Calculations on Cr₆NiIr₅ (space group Immm, orthorhombic) with DFT (r2SCAN) yield a Fermi-level density of states g(E_F) in the presence of SOC of 1.15 per eV per atom and a cohesive energy including spin-orbit coupling of 4.99 eV/atom.
With DFT (r2SCAN), we obtain for BaNiSn₃ (space group Pmn2₁, orthorhombic) a Fermi-level density of states g(E_F) in the presence of SOC of 0.28 per eV per atom.
With DFT (r2SCAN), we obtain for Y₄RuBi (space group C2/c, monoclinic) a Fermi-level density of states g(E_F) in the presence of SOC of 0.78 per eV per atom.
Calculations on Ca11ZnSb9 (space group Iba2) with r2SCAN+rVV10 yield a Fermi-level density of states g(E_F) in the presence of SOC of 0.21 per eV per atom.
Calculations on Pd₇Te (space group Fm3̄m, cubic) with DFT (r2SCAN) yield a Fermi-level density of states g(E_F) in the presence of SOC of 1.19 per eV per atom.
With DFT (r2SCAN), we obtain for Ti₂MnIr (space group P4/mmm, tetragonal) a Fermi-level density of states g(E_F) in the presence of SOC of 0.20 per eV per atom and a cohesive energy including spin-orbit coupling of 5.37 eV/atom.
With DFT (r2SCAN), we obtain for Mg₃WIr₄ (space group P4/mmm, tetragonal) a Fermi-level density of states g(E_F) in the presence of SOC of 0.15 per eV per atom and a cohesive energy including spin-orbit coupling of 5.19 eV/atom.
Calculations on ScMgPtAg (space group F4̄3m, cubic) with DFT (r2SCAN) yield a Fermi-level density of states g(E_F) in the presence of SOC of 0.53 per eV per atom.
Calculations on Mg14GaSb (space group P-6m2) with DFT (r2SCAN) yield a Fermi-level density of states g(E_F) in the presence of SOC of 0.35 per eV per atom.
Calculations on RbAcRhO3 (space group C2/m) with DFT (r2SCAN) yield a Fermi-level density of states g(E_F) in the presence of SOC of 0.15 per eV per atom.
Calculations on Ba₆Tl₅ (space group Immm, orthorhombic) with DFT (r2SCAN) yield a Fermi-level density of states g(E_F) in the presence of SOC of 0.54 per eV per atom.
With DFT (r2SCAN), we obtain for Pd9Bi2Te (space group P4/mmm) a Fermi-level density of states g(E_F) in the presence of SOC of 0.83 per eV per atom.
With DFT (r2SCAN), we obtain for HfZr₂NbZn₈ (space group R3m, rhombohedral) a Fermi-level density of states g(E_F) in the presence of SOC of 0.41 per eV per atom and a cohesive energy including spin-orbit coupling of 3.25 eV/atom.
With r2SCAN+rVV10, we obtain for La3Y2ScTe6 (space group C2/m) a Fermi-level density of states g(E_F) in the presence of SOC of 0.66 per eV per atom.
Calculations on Sr₃Cu₂Au₄ (space group C2/m, monoclinic) with DFT (r2SCAN) yield a Fermi-level density of states g(E_F) in the presence of SOC of 0.36 per eV per atom.
Calculations on Nb₃RhIr₂ (space group P4/mmm, tetragonal) with DFT (r2SCAN) yield a Fermi-level density of states g(E_F) in the presence of SOC of 0.79 per eV per atom and a cohesive energy including spin-orbit coupling of 6.72 eV/atom.